* wurtzite zinc monoxide: r²SCAN, at 0 K, by one route spontaneous polarization 84.7 μC/cm2
* Sr2Bi2ZnTi3O12 (space group C2, #5): r²SCAN, at 0 K, by one route spontaneous polarization 80.6 μC/cm2
* Cu2In2SnS5 (space group P1, #1): r²SCAN+rVV10, at 0 K, by one route spontaneous polarization 34.7 μC/cm2
* ordered W0.5Mo0.5O3 (space group P1, #1): r²SCAN+U, at 0 K, by one route spontaneous polarization 31.9 μC/cm2